First-principles data

LDA predicts that rock-salt lanthanum monoselenide in Fm-3m, no. 225 has an electronic DOS in a window of about ±0.2 eV centered on the Fermi energy of 0.501 states/eV per atom, an average Fermi velocity of 8.413 10⁵ m/s, a G_Hill of 33.31 GPa, a Hill-averaged Young's modulus of 88.19 GPa, an elastic stiffness coefficient c11 of 208.8 GPa and an elastic stiffness coefficient c12 of 20.82 GPa.

PBEsol predicts that Pt5InP in P4/mmm, no. 123 has an electronic DOS in a window of about ±0.2 eV centered on the Fermi energy of 0.183 states/eV per atom.

PBEsol predicts that a 2D slab of Hf2ZrTaSe8 (uniaxial ΔL/L0 = -0.5% along the in-plane direction orthogonal to a shortest lattice vector) has an electronic DOS in a window of about ±0.2 eV centered on the Fermi energy of 0.309 states/eV per atom, a strain energy of 0.205 meV atom⁻¹ and a uniaxial stress as force per unit width (positive for tension) of -0.354 N/m.

PBEsol predicts that CrGeSeTe in R3m, no. 160 has an electronic DOS in a window of about ±0.2 eV centered on the Fermi energy of 0.342 states/eV per atom, an average Fermi velocity of 6.663 10⁵ m/s, a near-EF spin polarization of 98.92 % and a maximum site-projected spin moment of 3.561 μB.

PBE gives Ir2GaPb in P-6m2, no. 187 (remark: doubtful) an electronic DOS in a window of about ±0.2 eV centered on the Fermi energy of 0.439 states/eV per atom.

WC gives germanium carbide in Cm, no. 8 an electronic DOS in a window of about ±0.2 eV centered on the Fermi energy of 0.155 states/eV per atom.

r2SCAN gives Nb4CN2 in I4/mmm (+0.75% biaxial strain in the (001) plane) an electronic DOS in a window of about ±0.2 eV centered on the Fermi energy of 0.441 states/eV per atom, a strain energy of 2.593 meV atom⁻¹ and a mean biaxial stress (tension positive) of 4.570 GPa.

LDA predicts that GaB2N2As in P3m1, no. 156 (under 10 GPa pressure) has an electronic DOS in a window of about ±0.2 eV centered on the Fermi energy of 0.049 states/eV per atom.